Computed values

| formula | symmetry | case | functional | remark | result |
|---|---|---|---|---|---|
| Ga7As2Sb5 | I-4m2, no. 119 | substitutional tellurium on the antimony site (Te_Sb) (site 3 of 3), 1 in 10 | HSE06 hybrid DFT | doubtful: it includes the strain energy of another functional's geometry | substitution energy 0.54 eV |
| Co2Cu5 | R-3m, no. 166 | substitutional gallium on the cobalt site (Ga_Co), 25% Ga | DFT-LDA | - | N(E) within ~0.4 eV of EF 0.563 states/eV per atom; DOS spin polarization near EF -37.30 %; net magnetic moment of the simulation cell (spin only) 4.326 μ_B; maximum local spin moment 1.543 μ_B |
| W2TiMoS8 | P3m1 | neutral S vacancy (site 6 of 8), 48-atom cell | vdW-DF3-opt1 | - | N(E) within ~0.4 eV of EF 0.167 states/eV per atom |
| Cs2PbCl6 | P-3m1, no. 164 | (10-10) surface, 12.6 Å film | N12 | - | electron affinity (EA) 4.70 eV |
| CuO2 | R-3m, no. 166 | 2D sheet, 4 layers | r²SCAN+D3(BJ) | - | N(E) within ~0.2 eV of EF 1.044 states/eV per atom |
| Pd8Al2Sb | C2/m | (100) surface, 19.8 Å film | r2SCAN meta-GGA | - | calculated Eg 0.00 eV |
| Zr3TiN4 | I4/mmm, no. 139 | (100) surface, 4.5 Å film | r²SCAN+SOC | - | electron work function 2.52 eV |
| GaSBr | Pmn21 | - | HSE06+D3 | - | a-axis lattice constant 3.707 Å; unit cell dimension b 8.141 Å; c-axis length 5.297 Å |
| CaScTaIr2 | I-4m2, no. 119 | - | DFT-LDA | - | N(E) within ~0.2 eV of EF 0.719 states/eV per atom |
| YTaN2 | P63/mmc, no. 194 | (11-20) surface, 7.9 Å film | HSE06 hybrid DFT | doubtful: it includes the strain energy of another functional's geometry | surface formation energy 2.35 J/m^2 |
| SrAuP | P-6m2, no. 187 | - | DFT-LDA | - | N(E) within ~0.2 eV of EF 0.162 states/eV per atom |
| Ti2C | Pnma, no. 62 | (100) surface, 9.9 Å film | DFT-LDA | - | electron work function 2.69 eV |
| WMoSSe3 | P21/m, no. 11 | - | r2SCAN meta-GGA | - | calculated maximum gap around the Fermi energy 1.001 eV; calculated HOMO-LUMO energy gap ΔEHL 1.001 eV |
| Na2CdSTe | P3m1, no. 156 | - | HSE06 hybrid DFT | - | conduction-band effective mass 0.16 m₀ |
| Zr2Ti2Fe2As3 | Amm2, no. 38 | - | DFT (PBEsol) | - | N(E) within ~0.4 eV of EF 0.885 states/eV per atom; Voigt–Reuss–Hill shear modulus 80.62 GPa; VRH Young's modulus 210.2 GPa; frequency of the highest optical mode at Γ in the computed cell 326.0 1/cm; Poisson's ratio (Hill) 0.303; polycrystalline longitudinal sound velocity 6.144 km/s |
| Rb2NiAs2 | C2/c, no. 15 | substitutional cobalt on the nickel site (Co_Ni), 1 in 6 | r2SCAN meta-GGA | - | calculated maximum gap around the Fermi energy 0.495 eV; calculated HOMO-LUMO energy gap ΔEHL 0.495 eV |
| Sr3MgY3S8 | R-3m, no. 166 | neutral yttrium vacancy defect (Vac_Y), 30-atom cell, from the pure elements | r2SCAN meta-GGA | - | formation enthalpy 5.65 eV |
| VCrFeSi | F-43m, no. 216 | - | rMS-RPBEl | - | N(E) within ~0.2 eV of EF 0.540 states/eV per atom; average Fermi velocity 2.259 10⁵ m/s; DOS spin polarization near EF -97.34 %; maximum local spin moment 0.976 μ_B |
| In2ZrF6 | C2/m | O substituting for F (site 1 of 2), 1 in 18 | r2SCAN meta-GGA | - | calculated maximum gap around the Fermi energy 1.425 eV; calculated HOMO-LUMO energy gap ΔEHL 0.758 eV |
| K3In2Br5 | I4/mmm, no. 139 | (110) surface, 6.5 Å film | PET-OMat-S (machine-learned potential) | - | surface formation energy 0.07 J/m^2 |
| Y2CuAs2 | - | slab cut parallel to the (11-20) plane, about 8 Å thick (on the ordered crystal's own axes) | DFT (PBEsol) | - | a-axis lattice constant 7.063 Å; unit cell dimension b 14.09 Å; mean nearest-neighbor separation 2.618 Å; z_max − z_min of the atomic positions 6.370 Å |
| Sc3AlO | Pmmm, no. 47 | - | SevenNet-l3i5 (machine-learned potential) | doubtful: it relaxed to a cell whose proportions differ from the given one's by over 8% | atomic volume 17.3 Å3/atom |
| TiVWMn | F-43m, no. 216 | (110) surface, 10.6 Å film | r2SCAN meta-GGA | - | mean nearest-neighbor separation 2.528 Å; film thickness (nucleus to nucleus) 8.644 Å; smallest interatomic separation 2.450 Å |
| Nb4Rh | R-3m | (11-20) surface, 9.1 Å film | HISS | - | calculated Eg 0.00 eV |